When V at the coincidence interface of Cu(111) with Ti-terminated TiN(111) (one solute atom per 0.66 nm², matched at 4:3 surface cells, rotated by 30°, TiN strained by -2.4% and -2.4%) is calculated with RPBE (remark: not checked against measurements; an idealized interface, with no sites tried inside the TiN), the segregation energy at the preferred site with respect to the substitutional position in bulk Cu (negative = exothermic) is -0.38 eV.

We ran r2SCAN on Ta at the Σ11 (332)[1-10] symmetric tilt grain boundary in fcc Cu (substituting on the most compressed Cu site, one solute atom per 1.20 nm²) (remark: this method missed its lab check) and found that its segregation energy from substitutional solution in bulk copper (negative when the solute is bound) is -0.05 eV.

We ran PBEsol on Be at the coincidence interface of Cu(111) with bcc Ta(110) (one solute atom per 0.78 nm², matched at 14:10 surface cells, rotated by 10.2°, Ta strained by 3.1% and -2.7%) (remark: not checked against measurements; an idealized interface, with no sites tried inside the Ta) and found that its segregation energy at the preferred site with respect to the substitutional position in bulk Cu (negative = exothermic) is -0.24 eV.

We ran r2SCAN on In at the coincidence boundary between Cu (111) and hexagonal wurtzite AlN (0001) terminated by Al (solute coverage 1 atom per 0.72 nm², 13:9 coincidence cell, 13.9° rotation, AlN strained -2.2% and -2.2%) (remark: not checked against measurements; an idealized interface, with no sites tried inside the AlN) and found that its segregation energy at the preferred site with respect to the substitutional position in bulk Cu (negative = exothermic) is -0.23 eV.